Ga3PAsSb [P3m1], neutral lithium interstitial, 24 atoms per supercell; PBE; D(E) averaged from about 0.4 eV below to about 0.4 eV above EF: 0.150 states/eV per atom
TaRe [Cmmm], hafnium incorporated on the tantalum sublattice, on 1 of 16 sublattice sites; LDA; D(E) averaged from about 0.4 eV below to about 0.4 eV above EF: 0.525 states/eV per atom
Ba2CuO2Te [P4/mmm], neutral tellurium vacancy defect, 24 atoms per supercell; PBE; D(E) averaged from about 0.4 eV below to about 0.4 eV above EF: 0.164 states/eV per atom
anti-ThCr2Si2-type La2BiO2; r²SCAN; D(E) averaged from about 0.4 eV below to about 0.4 eV above EF: 0.165 states/eV per atom
Mo3ReS7Te [P3m1], neutral fluorine interstitial, 36 atoms per supercell; r²SCAN; D(E) averaged from about 0.4 eV below to about 0.4 eV above EF: 0.127 states/eV per atom
CaPd5 [P6/mmm]; r²SCAN+SOC; D(E) averaged from about 0.4 eV below to about 0.4 eV above EF: 0.763 states/eV per atom
ordered MnSb0.25As0.75 [P-6m2]; PBE; D(E) averaged from about 0.4 eV below to about 0.4 eV above EF: 0.694 states/eV per atom; spin polarisation near the Fermi level: -15.97 %; largest local spin magnetic moment μ_spin: 3.076 μ_B
silver(I) arsenate [P-43n]; r²SCAN; D(E) averaged from about 0.4 eV below to about 0.4 eV above EF: 0.252 states/eV per atom